Computed values

Td-Te2W, two-dimensional crystal, 1 monolayer | GGA-PBE | density of states within about 0.2 eV of the Fermi level 0.172 states/eV per atom
HfPtSe6Sn, two-dimensional crystal | GGA-PBEsol (remark: doubtful: the cell and its end members may not have kept one structure) | energy of mixing from SnPt2Se6 and SnHf2Se6 as such sheets 17.13 meV/atom
tetragonal Co4Rh in I4/m, (1 1 0) facet, 4.0 Å slab | r2SCAN meta-GGA | net moment 1.8 μB/atom
monoclinic NbO14Sc6Ta in C2 | MACE-MPA-0+D3(BJ) (machine-learned potential) | energy of formation -3.4 eV/atom
alpha-quartz GeO2 in P3221, (0001) facet, 7.6 Å slab | HSE06@PBE | calculated band gap 4.5 eV; vs experiment: bulk GeO2 (hexagonal, quartz type, P3121): band gap = 6.6 eV
GeSSe in P3m1, sheet, 1 layer | GGA-PBEsol (remark: doubtful: the gap is so narrow that the bands may be crossed or inverted) | calculated smallest direct gap 0.663 eV
orthorhombic HfN5Ti4 in Immm, (0 0 1) facet, 22.7 Å slab | DFT-LDA | calculated band gap 0.0 eV
cubic diamond (C) | GFN1-xTB (tight binding) | bulk modulus 530 GPa; vs experiment: bulk modulus = 450 GPa (diamond)
zinc blende BP, (1 1 0) facet, 6.4 Å slab | HSE06 hybrid DFT | ionization energy 6.3 eV
Zr3Ge3N8 in R3, C substituting for N (next to 3 Ge), 1 in 16 | GGA-PBE | lattice constant a 10.23 Å | lattice constant c 6.466 Å | mean distance from the doped site to its 3 nearest neighbours 2.046 Å | change in volume per atom 1.663 %
monoclinic BaCu2O6Sr3 in C2, Li_{Cu} center (site 1 of 2), 25% Li-doped | r2SCAN meta-GGA | density of states within about 0.4 eV of the Fermi level 0.129 states/eV per atom
GeSiC2 in P-6m2, Bi substituting for Ge, 1 in 9 | r2SCAN meta-GGA | net spin moment of the cell 1 μB | largest spin moment on one atom 0.106 μB
monoclinic Cu5Ni2 in C2/m | DFT-LDA | calculated band gap 0.0 eV
Pb2SnSe2Te in Imm2 | vdW-DF-cx (remark: doubtful: it includes the strain energy of another functional's geometry) | energy of formation -0.5 eV/atom
tetragonal PbSnTe2 in P4/mmm, (1 1 0) facet, 9.7 Å slab | PW91 (remark: doubtful: it includes the strain energy of another functional's geometry) | surface energy 0.1 J/m2
tetragonal Cd5S3Se2 in I-4m2 | PBEsol+D3 | calculated widest gap near the Fermi level 0.951 eV | calculated gap between filled and empty levels 0.951 eV
tetragonal Ge4Pt in P4/nbm | PET-MAD-S 1.6 (machine-learned potential) | volume 18 Å³/atom
AgHF2 in R-3m | r2SCAN meta-GGA | volume 14 Å³/atom
trigonal N2TaW in P3m1, (11-20) facet, 6.1 Å slab | GGA-PBEsol (remark: doubtful: the cells may differ in a second way, such as a distortion that only some of them made, so their differences needn't come from the stated change) | mean distance to the nearest neighbour 1.961 Å | shortest distance between two atoms 1.922 Å
ilmenite CdO3Sn, (11-20) facet, 8.2 Å slab | PET-OMat-S+D3(BJ) (machine-learned potential) | surface energy 1.3 J/m2
cubic AlAs4Ga3 in Pm-3m | vdW-DF-C09 | density of states within about 0.4 eV of the Fermi level 0.497 states/eV per atom
orthorhombic HfO8TiZr2 in Amm2 | PET-MAD-S 1.6 (machine-learned potential) (remark: doubtful: the cell and its end members may not have kept one structure) | energy of mixing from HfZr3O8 and HfTi3O8 in the Amm2 structure 30.13 meV/atom
corundum-type In2O3 | GGA-PBEsol | calculated band gap 0.9 eV; vs experiment: optical gap = 3.7 eV (corundum (α))
Hf4Se3S5 in Cm, sheet, 2 layers | DFT-LDA | calculated band gap 0.6 eV